First-principles data

crystal & symmetry & system & method & remark & result \\
\hline
H-covered 4H-SiC(000-1) face (H:C = 1:1 in the top layer) after 12.2 H per nm² are replaced by F & - & removal of one surface atom as SiF(g), 0.98 nm² cell & r²SCAN+rVV10 & not checked against measurements; a rebuilt layer, which a real surface needn't reach; an upper bound; on the hexagonally stacked one of this polytype's two terraces & energy cost of removal at the easiest site found, with any ligands abstracted from the surface 7.68 eV \\
chlorine-doped CdTe (F-43m) with a dopant concentration of 2.3×10²⁰ atoms/cm³ (1.56% of the tellurium replaced) & - & periodic array of neutral dopants, at the undoped r2SCAN+rVV10 lattice, no spin-orbit coupling & r2SCAN & the same calculation in HSE06 missed its lab check & Fermi energy measured from the top of the valence band 1.876 eV; optical band gap widening 0.741 eV; electron effective mass from the plasma frequency 0.291 m_0; unscreened plasma frequency 1.03 eV \\
clean Ru(0001) surface & - & band of the symmetric C-H stretch of CH3 bonded to C (one mode per cell) at the reacting site after the step AlMe2(OiPr) → AlMe(OiPr)* + Me*, 1.0 nm² cell & PBEsol & such values missed their lab check in r2SCAN+rVV10; the product may have lower forms & ω_harm 2951 1/cm \\
gas-phase protolysis Ru(C2H5)Cp(CO)2 + PH3 → Ru(PH2)Cp(CO)2 + C2H6 & - & - & ωB97X-D3(BJ) & - & ΔS_rxn at 298 K and 1 bar 6.8 J/(mol K); ΔZPVE from reactants to products 8.6 kJ/mol \\
tetragonal (P42/nmc) HfO2 with Y on 6.25% of the cation sites and Nb on 6.25% of the cation sites & - & clamped to the polar phase's (001) plane at -2% biaxial strain, in its own lowest orientation, one quasi-random Hf28Y2Nb2O64 cell & HSE06 on r²SCAN+rVV10 geometries & the same calculation in r2SCAN+rVV10 missed its lab check; the tetragonal cell is distorted, and is tetragonal only on average & energy relative to the polar orthorhombic Pca2_1 film 18.5 meV per formula unit \\
gas-phase protolysis transition state [SnCl4···CH3C(O)OH]‡ leading to Sn(CH3C(O)O)Cl3 + HCl & - & singlet path & ωB97X-D3(BJ) & - & distance between the H and Cl atoms of the bond being made 1.32 Å; Mayer bond order of the incipient H···Cl bond 0.86 \\
added helium atom in amorphous TiN & - & mean over cells, most stable site half filled in equilibrium with ideal He gas & RPBE on rescaled r²SCAN geometries & not checked against measurements; a learned potential made the glass & log10 gas pressure (bar, 25 °C) 23.8; log10 gas pressure (bar, 100 °C) 20.2; log10 gas pressure (bar, 400 °C) 13.7 \\
clean Ge(001)-(2×1) & - & reaction SiCl4(g) → SiCl3* + Cl* (dissociative adsorption; the two halves go to neighbouring atoms of two dimers in one row) at whichever two nearby dimer atoms give the lowest path (bare Ge and bare Ge), 2.56 nm² cell & rev-vdW-DF2//r²SCAN+rVV10 & r2SCAN+rVV10 missed its lab check on barriers; a lower path may exist & surface reaction barrier from the adsorbed reactant, E_act 0.39 eV; apparent activation energy (TS relative to the separated reactants) 0.00 eV; activation energy of the reverse reaction 1.32 eV; overall energy barrier (largest rise from any state to a later one) 0.39 eV \\
amorphous ternary oxide containing indium and gallium in a mole ratio of 2 to 1 & - & Ga atom (bonded to 5 O; 3.62 Å from the defect) at interstitial H (charge -1; as H on metal; nearest metals Ga at 1.6 Å, In at 2.5 Å, In at 2.8 Å, In at 3.0 Å and Ga at 3.2 Å) & r2SCAN & such values missed their lab check; a learned potential made the glass; usually not the lowest form at this charge; the sign means little, as η is near 1 & C_Q(⁷¹Ga) 14.6 MHz; asymmetry parameter of the nuclear quadrupole interaction 1 \\
bixbyite In2O3 & Ia-3 & silver-for-indium substitution, on the In site with 6 O neighbours at a mean 2.18 Å, net spin 0 μB at charge +2 and 1 μB at charge +1 & HSE06 & a lower electronic state was found; such values missed their lab check & relaxation energy in charge state +2, from the equilibrium geometry of charge state +1 0.86 eV; dimensionless Huang–Rhys coupling constant S for the defect relaxing in charge state +2 from its charge +1 geometry 18; effective phonon frequency ħΩ for charge state +2 in the +2/+1 configuration coordinate diagram 43 meV; relaxation energy in charge state +1, from the equilibrium geometry of charge state +2 0.98 eV; dimensionless Huang–Rhys coupling constant S for the defect relaxing in charge state +1 from its charge +2 geometry 24; effective phonon frequency ħΩ for charge state +1 in the +2/+1 configuration coordinate diagram 37 meV \\
chlorinated alpha-Al2O3 (0001) with 5.1 terminal Cl per nm² plus 5.1 bridging OH per nm² & - & C atom (in C2H5Zn; bonded to 3 H and C) of the adsorbed product of the step O-H* + ZnEt2 → O-ZnEt* + C2H6, coverage 0.73 per nm² & HSE06 ΔSCF on r²SCAN+rVV10 geometries & its lab check passed, but had no case like this; the product may have lower forms & C 1s BE (vs. E_vac of the adsorbate-free surface, one-point calibration to experiment) 289.92 eV \\
the reaction Ni(dmap)* + H* → Ni* + Hdmap* on Al-terminated Ni2Al3(10-11) & - & Hdmap: 1-dimethylamino-2-propanol, dmap: 1-dimethylamino-2-propoxide & rev-vdW-DF2 & the saddle is only one stage's, and another may be higher; DFT didn't follow the whole path & breaking Ni-N bond distance at the TS 2.07 Å; O-H bond length in the transition state (forming bond) 1.28 Å; rigid-slab imaginary frequency at the first-order saddle point, given as a positive number 1196 1/cm; net Bader charge on the adsorbate in the activated complex -2.25 e; zero-point energy contribution to the forward activation barrier -0.06 eV \\